Simulation summary

formula	symmetry	case	method	result
Au2CdHfSe2Te2	Fmm2	on the lattice of Ag2CdHfSe2Te2	DFT-HSE06	mean distance to the closest neighbouring atom 2.659 Å; mean distance d_avg of the 4 nearest atoms from the Au site 2.722 Å
hexagonal NaCdP	#194	-	PET-OMat-S (machine-learned potential)	elastic tensor component C44 11.00 GPa; Poisson's ratio from the Hill-averaged bulk and shear moduli 0.278; longitudinal wave speed c_L in a polycrystal 3.609 km s⁻¹; polycrystalline transverse sound velocity 2.000 km s⁻¹; Debye temperature from elastic constants 230.2 K